First-principles data

Q: What does optB86b-vdW give for a sheet of V2MnBr6 (space group C2/m) (2 layers) (remark: not the ground state)?
A: The electron affinity χ is 4.49 eV.

Task: estimate the HSEsol result for a Pt₂Fe(110) slab (space group No. 139) (9.6 Å thick film).
Answer: calculated energy band gap 0.00 eV

Q: What does GGA-PBEsol give for a RhMg₂Sr(112̄0) slab (space group No. 160) (9.2 Å thick film)?
A: The near-Fermi-level density of states (DOS, window half-width ≈ 0.2 eV) is 0.563 states/eV per atom.

Q: What does HISS give for a (001) film of Ni2Al5 (about 10 Å thick, with Ga for the outermost Al)?
A: The calculated energy band gap is 0.00 eV.

Q: What does HSEsol give for the (110) surface of Sc4AgZn5 (space group P4/mmm) (9.3 Å film) (remark: doubtful: it includes the strain energy of another functional's geometry)?
A: The surface energy σ is 1.41 J m⁻².

Q: What does HSE06 give for a film with its surfaces parallel to the (112̄0) planes of ScYRb₂S₄ (thickness of about 8 Å, with substitution of the outermost Rb by K)?
A: The calculated minimum direct energy gap is 3.287 eV.

Task: estimate the GGA-PBEsol result for a ZnCo₂Y(112̄0) slab (space group No. 160) (4.0 Å thick film).
Answer: surface energy σ 1.72 J m⁻²

Task: estimate the optB86b-vdW result for ordered Sc₀.₂₅In₀.₂₅Al₀.₅N (space group No. 166) (remark: doubtful: it includes the strain energy of another functional's geometry).
Answer: formation enthalpy -1.13 eV per atom

Task: estimate the r2SCAN+D3(BJ) result for BiSbAs₂ (space group No. 160).
Answer: near-Fermi-level density of states (DOS, window half-width ≈ 0.4 eV) 0.160 states/eV per atom

Q: What does LDA give for a film with its surfaces parallel to the (110) planes of TiTe₄ (thickness of about 14 Å, with substitution of the outermost Te by Se)?
A: The near-Fermi-level density of states (DOS, window half-width ≈ 0.2 eV) is 0.332 states/eV per atom.

Q: What does r²SCAN give for a neutral Hf vacancy in HfPd5Zn (space group P4/mmm) (28-atom cell)?
A: The near-Fermi-level density of states (DOS, window half-width ≈ 0.4 eV) is 0.649 states/eV per atom.

Task: estimate the HSE12s result for substitutional Cu on the Au site (next to 4 Au, 6 Pd and 2 Sc) in Au₅Pd₅Sc₂ (space group No. 12) (sublattice concentration 1/15).
Answer: near-Fermi-level density of states (DOS, window half-width ≈ 0.4 eV) 0.248 states/eV per atom

Task: estimate the BLYP result for Al₆Rh₂CoRu₃ (space group No. 65).
Answer: volume 13.9 Å^3/atom

Task: estimate the AM05 result for substitutional Mo on the Cr site in Cr₂MnSrO₈ (space group No. 147) (sublattice concentration 1/6) (remark: not the ground state).
Answer: total magnetization of the cell 15 μ_B and maximum local spin moment 4.147 μ_B

Q: What does HSE06 give for substitutional Ge on the Cu site in SnCu₃ (space group No. 194) (sublattice concentration 1/18)?
A: The near-Fermi-level density of states (DOS, window half-width ≈ 0.4 eV) is 0.202 states/eV per atom.

Task: estimate the LDA result for the neutral O interstitial in Cu₂TiGe (space group No. 123) (32-site supercell).
Answer: near-Fermi-level density of states (DOS, window half-width ≈ 0.4 eV) 0.468 states/eV per atom

Task: estimate the GGA-PBEsol result for substitutional Cd on the Sn site in SnAuPd₂ (space group No. 123) (sublattice concentration 1/8).
Answer: near-Fermi-level density of states (DOS, window half-width ≈ 0.4 eV) 0.433 states/eV per atom

Q: What does HSEsol give for a TiWNb₂O₈(100) slab (space group No. 65) (6.8 Å thick film)?
A: The WF is 4.07 eV.

Q: What does HSE06 give for a LiO₃(100) slab (space group No. 44) (6.8 Å thick film) (remark: doubtful: it includes the strain energy of another functional's geometry)?
A: The surface energy σ is 0.24 J m⁻².

Task: estimate the LDA result for Y₃Ca (space group No. 187).
Answer: near-Fermi-level density of states (DOS, window half-width ≈ 0.2 eV) 1.898 states/eV per atom and avg. Fermi velocity v_F 1.446 10⁵ m/s

Task: estimate the optB88-vdW result for CaZn4Al2 (space group I4/mmm) (remark: doubtful: it includes the strain energy of another functional's geometry).
Answer: formation enthalpy -0.17 eV per atom

Q: What does r2SCAN+D3(BJ) give for substitutional Cu on the Si site in orthorhombic SiS₂ (sublattice concentration 1/12)?
A: The cell length a is 5.599 angstrom, the b lattice parameter is 9.250 angstrom, the unit-cell parameter c is 5.591 angstrom, the average nearest-neighbor distance at the 4-coordinate dopant site is 2.191 angstrom and the volume change per atom is -0.569 %.

Task: estimate the optB86b-vdW result for Pd₃TiSr₂As₄ (space group No. 115) (remark: doubtful: it includes the strain energy of another functional's geometry).
Answer: formation enthalpy -0.84 eV per atom

Task: estimate the PET-OMAD-S (machine-learned potential) result for a neutral W vacancy (site 1 of 2) in W₂NbTiN₄ (space group No. 38) (24-atom cell, chemical potentials of the pure elements).
Answer: E_f 0.87 eV

Q: What does HSE06 give for substitutional Zn on the Au site in AuBaGe (space group No. 194) (sublattice concentration 1/8)?
A: The substitution energy is 0.18 eV.

Q: What does r2SCAN+rVV10 give for ordered Hf₀.₅Zr₀.₂₅Ti₀.₂₅N (space group No. 166)?
A: The formation enthalpy is -1.99 eV per atom.

Q: What does N12 give for Fe4CoGa (space group P4/mmm)?
A: The net spin moment is 1.77 Bohr magnetons per atom.

Task: estimate the rVV10 result for CrGaSe3 (space group Cmc21).
Answer: net spin moment 0.60 Bohr magnetons per atom

Task: estimate the HSE06 result for a La₃GeS₂(112̄0) slab (space group No. 164) (4.2 Å thick film) (remark: doubtful: it includes the strain energy of another functional's geometry).
Answer: surface energy σ 0.96 J m⁻²

Q: What does r2SCAN+D3(BJ) give for a neutral La vacancy in a sheet of LaH₂Cl (72-site supercell)?
A: The total magnetization of the cell is 1 μ_B and the maximum local spin moment is 0.052 μ_B.

Task: estimate the r²SCAN result for an AgRhMg₆(100) slab (space group No. 139) (4.6 Å thick film).
Answer: avg. NN distance r_NN 2.736 angstrom, slab thickness between the outermost nuclei 2.635 angstrom and minimum atomic pair distance r_min 2.565 angstrom

Q: What does HSE06 give for LuYLa₂O₆ (space group No. 146)?
A: The cell length a is 5.930 angstrom and the unit-cell parameter c is 15.52 angstrom.